Q: What does r2SCAN+rVV10 give for a surface W atom (bonded to H and 10 W; level with the adsorbate-free surface's top heavy atom; one of 2 alike) beside intact adsorbed HfCp(NMe2)3 on bare W(110) slab (adsorption density 0.88 nm⁻²)?
A: The bond length W-H is 2.17 Å, the shortest bond length W-W is 2.66 Å and the longest bond length W-W is 3.20 Å.